{"compound": "zinc tetrafluoroborate (Zn(BF4)2)", "space_group": "C2/m", "method": "r2SCAN+rVV10", "E_above_hull [meV atom⁻¹]": 42, "cohesion energy [eV atom⁻¹]": 4.85, "calculated density [g cm⁻³]": 3.19}